First-principles data

Q: What does r²SCAN give for BaMg₂Cu (Cmcm, No. 63)?
A: The ⟨q_Bader⟩(Ba) is 1.02 e, the ⟨q_Bader⟩(Mg) is 0.81 e and the ⟨q_Bader⟩(Cu) is -2.63 e.

Task: estimate the r²SCAN result for RhIr (R3̄m, No. 166).
Answer: ⟨q_Bader⟩(Rh) 0.10 e and ⟨q_Bader⟩(Ir) -0.10 e

Task: estimate the r²SCAN result for CeNiP (P6₃/mmc, No. 194).
Answer: ⟨q_Bader⟩(Ce) 1.54 e, ⟨q_Bader⟩(Ni) -0.38 e and ⟨q_Bader⟩(P) -1.17 e

Q: What does r2SCAN+rVV10 give for Ba₂Y₃Te₆ (C2/m, No. 12)?
A: The ⟨q_Bader⟩(Ba) is 1.35 e, the ⟨q_Bader⟩(Y) is 1.82 e and the ⟨q_Bader⟩(Te) is -1.36 e.

Q: What does r²SCAN give for BiBeF₅ (C2/c, No. 15)?
A: The ⟨q_Bader⟩(Bi) is 2.33 e, the ⟨q_Bader⟩(Be) is 1.79 e and the ⟨q_Bader⟩(F) is -0.82 e.

Task: estimate the r²SCAN result for Cr₅Rh₆Ir (Immm, No. 71).
Answer: ⟨q_Bader⟩(Cr) 0.85 e, ⟨q_Bader⟩(Rh) -0.62 e and ⟨q_Bader⟩(Ir) -0.53 e

Q: What does r²SCAN give for Heusler Cu₂MnIn?
A: The ⟨q_Bader⟩(Cu) is -0.39 e, the ⟨q_Bader⟩(Mn) is 0.62 e and the ⟨q_Bader⟩(In) is 0.15 e.

Q: What does r²SCAN give for AlGe (Cm, No. 8)?
A: The ⟨q_Bader⟩(Al) is 1.68 e and the ⟨q_Bader⟩(Ge) is -1.68 e.

Task: estimate the r²SCAN result for Ni₂GaGe (P2₁, No. 4).
Answer: ⟨q_Bader⟩(Ni) -0.20 e, ⟨q_Bader⟩(Ga) 0.35 e and ⟨q_Bader⟩(Ge) 0.05 e

Task: estimate the r2SCAN+U result for BiMgCo₃O₈ (R3̄m, No. 166).
Answer: ⟨q_Bader⟩(Bi) 2.49 e, ⟨q_Bader⟩(Mg) 1.77 e, ⟨q_Bader⟩(Co) 1.47 e and ⟨q_Bader⟩(O) -1.08 e

Q: What does r²SCAN give for Mg₂Ni₅ZnB₂ (P4/mbm, No. 127)?
A: The ⟨q_Bader⟩(Mg) is 1.62 e, the ⟨q_Bader⟩(Ni) is -0.47 e, the ⟨q_Bader⟩(Zn) is 0.01 e and the ⟨q_Bader⟩(B) is -0.45 e.

Q: What does r²SCAN give for FeCo₂ZnC (C2/m, No. 12)?
A: The ⟨q_Bader⟩(Fe) is 0.53 e, the ⟨q_Bader⟩(Co) is 0.32 e, the ⟨q_Bader⟩(Zn) is 0.17 e and the ⟨q_Bader⟩(C) is -1.34 e.

Task: estimate the r2SCAN+U result for Fe₂IrO₆ (P4₂/mnm, No. 136).
Answer: ⟨q_Bader⟩(Fe) 1.96 e, ⟨q_Bader⟩(Ir) 2.26 e and ⟨q_Bader⟩(O) -1.03 e

Q: What does r²SCAN give for Ti₂FeCoSb₂ (P4̄m2, No. 115)?
A: The ⟨q_Bader⟩(Ti) is 1.32 e, the ⟨q_Bader⟩(Fe) is -0.63 e, the ⟨q_Bader⟩(Co) is -0.91 e and the ⟨q_Bader⟩(Sb) is -0.55 e.

Q: What does r2SCAN+rVV10 give for C₁₅H₁₅NO₄ (P1̄, No. 2)?
A: The ⟨q_Bader⟩(C) is 0.26 e, the ⟨q_Bader⟩(H) is 0.15 e, the ⟨q_Bader⟩(O) is -1.21 e and the ⟨q_Bader⟩(N) is -1.25 e.

Q: What does r²SCAN give for Mg₄Cu₃Ag (P4/mmm, No. 123)?
A: The ⟨q_Bader⟩(Mg) is 1.55 e, the ⟨q_Bader⟩(Cu) is -1.52 e and the ⟨q_Bader⟩(Ag) is -1.65 e.

Q: What does r2SCAN+U give for Na₂CaPuCl₈ (P2/m, No. 10)?
A: The ⟨q_Bader⟩(Na) is 0.89 e, the ⟨q_Bader⟩(Ca) is 1.61 e, the ⟨q_Bader⟩(Pu) is 2.32 e and the ⟨q_Bader⟩(Cl) is -0.71 e.

Task: estimate the r²SCAN result for ZrTi₂Ni₃PdAs₄ (Pm, No. 6).
Answer: ⟨q_Bader⟩(Zr) 1.68 e, ⟨q_Bader⟩(Ti) 1.43 e, ⟨q_Bader⟩(Ni) -0.15 e, ⟨q_Bader⟩(Pd) -0.46 e and ⟨q_Bader⟩(As) -0.90 e

Task: estimate the r²SCAN result for LaZr2Zn (P4mm).
Answer: ⟨q_Bader⟩(La) 0.64 e, ⟨q_Bader⟩(Zr) 0.31 e and ⟨q_Bader⟩(Zn) -1.06 e

Q: What does r²SCAN give for Rh₂IrIn₃ (Cmmm, No. 65)?
A: The ⟨q_Bader⟩(Rh) is -0.66 e, the ⟨q_Bader⟩(Ir) is -0.99 e and the ⟨q_Bader⟩(In) is 0.77 e.

Task: estimate the r²SCAN result for SrLaPdAu (Amm2, No. 38).
Answer: ⟨q_Bader⟩(Sr) 1.33 e, ⟨q_Bader⟩(La) 1.43 e, ⟨q_Bader⟩(Pd) -1.34 e and ⟨q_Bader⟩(Au) -1.42 e

Q: What does r2SCAN+rVV10 give for Rb₂TlAgCl₄ (Cmcm, No. 63)?
A: The ⟨q_Bader⟩(Rb) is 0.84 e, the ⟨q_Bader⟩(Tl) is 0.77 e, the ⟨q_Bader⟩(Ag) is 0.53 e and the ⟨q_Bader⟩(Cl) is -0.75 e.

Task: estimate the r2SCAN+rVV10 result for AgMnP₂S₆ (C2, No. 5).
Answer: ⟨q_Bader⟩(Ag) 0.50 e, ⟨q_Bader⟩(Mn) 1.31 e, ⟨q_Bader⟩(P) 1.32 e and ⟨q_Bader⟩(S) -0.74 e

Task: estimate the r²SCAN result for Y₃Cu₁₁ (Immm, No. 71).
Answer: ⟨q_Bader⟩(Y) 1.71 e and ⟨q_Bader⟩(Cu) -0.47 e

Task: estimate the r2SCAN+U result for SrCaMnF₆ (P312, No. 149).
Answer: ⟨q_Bader⟩(Sr) 1.71 e, ⟨q_Bader⟩(Ca) 1.70 e, ⟨q_Bader⟩(Mn) 1.64 e and ⟨q_Bader⟩(F) -0.84 e

Q: What does r²SCAN give for Ti3Ni2Al3 (P-62m)?
A: The ⟨q_Bader⟩(Ti) is 1.26 e, the ⟨q_Bader⟩(Ni) is -1.88 e and the ⟨q_Bader⟩(Al) is -0.01 e.

Q: What does r²SCAN give for NiZnGe (P4/nmm, No. 129)?
A: The ⟨q_Bader⟩(Ni) is -0.22 e, the ⟨q_Bader⟩(Zn) is 0.37 e and the ⟨q_Bader⟩(Ge) is -0.15 e.

Q: What does r²SCAN give for La₂IrPd (Amm2, No. 38)?
A: The ⟨q_Bader⟩(La) is 1.40 e, the ⟨q_Bader⟩(Ir) is -1.61 e and the ⟨q_Bader⟩(Pd) is -1.19 e.

Q: What does r²SCAN give for Pd₄GeSe₈ (R3̄m, No. 166)?
A: The ⟨q_Bader⟩(Pd) is 0.31 e, the ⟨q_Bader⟩(Ge) is 0.77 e and the ⟨q_Bader⟩(Se) is -0.25 e.

Task: estimate the r²SCAN result for CaRuBN (P4/nmm, No. 129).
Answer: ⟨q_Bader⟩(Ca) 1.50 e, ⟨q_Bader⟩(Ru) -0.19 e, ⟨q_Bader⟩(B) 0.80 e and ⟨q_Bader⟩(N) -2.11 e

Q: What does r2SCAN+rVV10 give for Ti₄SnTe₈ (F4̄3m, No. 216)?
A: The ⟨q_Bader⟩(Ti) is 1.43 e, the ⟨q_Bader⟩(Sn) is 0.73 e and the ⟨q_Bader⟩(Te) is -0.80 e.

Task: estimate the r²SCAN result for Ba₄PtAg₂ (C2/m, No. 12).
Answer: ⟨q_Bader⟩(Ba) 0.95 e, ⟨q_Bader⟩(Pt) -1.78 e and ⟨q_Bader⟩(Ag) -1.02 e